Calculated properties

## tetragonal CsMgP [No. 129]
HSE results
calculated band gap: 2.01 eV

## rhombohedral Ba$_3$Bi$_4$O$_9$ [No. 155]
r²SCAN results
mean electron effective mass: 1.84 electron masses

## hexagonal Rh$_3$Al [No. 194]
HSE results
density of states within about 0.2 eV of the Fermi level: 0.498 states/eV per atom

## Eu3Mg2Cu2P4 [P-3m1]
r²SCAN results
density of states within about 0.4 eV of the Fermi level: 1.614 states/eV per atom
spin polarisation near the Fermi level: 98.57 %
shear modulus (Hill average): 50.08 GPa
Young's modulus (Hill average): 120.8 GPa
elastic constant C11: 145.7 GPa
elastic constant C12: 38.68 GPa

## triclinic InAu$_2$AsTe$_4$ [No. 1]
r²SCAN results
calculated smallest direct gap: 1.064 eV

## trigonal Nb$_2$Ru [No. 164]
GGA-PBEsol results
volume: 16.0 Å³ per atom

## L12 CrPd$_3$, shear strain of +4.5% between the [110] and [001] directions
GGA-PBEsol results
remark: not the ground state
density of states within about 0.2 eV of the Fermi level: 1.307 states/eV per atom
mean Fermi velocity: 2.558 10⁵ m/s
spin polarisation near the Fermi level: 57.71 %
largest spin moment on one atom: 2.687 μB
energy relative to the unstrained cell: 10.61 meV/atom
shear stress: 5.331 GPa

## orthorhombic Co$_4$Pd [No. 71]
GGA-PBEsol results
bulk modulus: 226 GPa

## Mg4Te3S [Cm]
GW (G₀W₀@HSE06) results
calculated smallest direct gap: 3.361 eV

## HfNbC2 [P-6m2]
HISS results
lowest optical phonon at the zone centre (negative if imaginary): 213.8 cm⁻¹

## ScPd2CuGa2 [P-3m1]
r2SCAN+D3(BJ) results
density of states within about 0.2 eV of the Fermi level: 0.398 states/eV per atom

## trigonal magnesium phosphide [No. 164]
GGA-PBEsol results
mean electron effective mass: 0.33 electron masses

## monoclinic MgRhZn [No. 6]
HSE results
volume: 15.0 Å³ per atom

## tetragonal CsNaMgSe$_2$ [No. 119]
optB88-vdW results
formation energy: -1.30 eV per atom

## Ag5In [P-62m]
r²SCAN results
resistivity from phonons at 300 K (in the basal plane): 5.233 μΩ cm
resistivity from phonons at 300 K (along c): 3.448 μΩ cm
electron-phonon coupling constant λ: 0.213
electrons' mean free path at 300 K: 26.06 nm

## rhombohedral In$_6$GaP$_7$ [No. 160]
BEEF-vdW results
calculated smallest direct gap: 0.534 eV

## monoclinic Mg$_2$TeS [No. 8]
GGA-PBEsol results
volume: 27.4 Å³ per atom

## La2CuNi2 [Immm]
PET-OMat-S (machine-learned potential) results
lowest optical phonon at the zone centre (negative if imaginary): 83.07 cm⁻¹

## orthorhombic TiRuGa [No. 74], in the unit cell of ScRuGa
HSE results
density of states within about 0.2 eV of the Fermi level: 0.867 states/eV per atom

## orthorhombic Y$_2$Ru$_2$Zn [No. 71]
PBEsol+DMFT results
largest lasting moment of a d shell in the paramagnet: 0.187 μB
largest instantaneous moment of a d shell: 1.480 μB
mass enhancement of the quasiparticles: 1.197

## monoclinic La$_2$Y$_2$PSbBi$_2$ [No. 10], -1.2% (100) biaxial strain
HSE results
volume: 30.8 Å³ per atom

## ZnLaSn [I4/mmm]
GGA-PBEsol results
resistivity at 300 K: 95.4 μΩ cm

## AlBr2I [Cmcm]
r²SCAN results
formation energy: -0.97 eV per atom

## hexagonal LaAu$_2$Zn$_3$ [No. 191]
rev-vdW-DF2 results
remark: doubtful: it includes the strain energy of another functional's geometry
formation energy: -0.51 eV per atom